Compound, Case, Theory, Remark, NQCC C_Q for ¹⁷O [MHz]
amorphous Ga-Zn mixed oxide with a molar Ga-to-Zn ratio of 1:2, "O atom (bonded to 1 Ga and 2 Zn at 1.80 to 1.96 Å), defect-free, quenched sample 2", HSE06 on r²SCAN geometries, such values missed their lab check; a learned potential made the glass, 5.85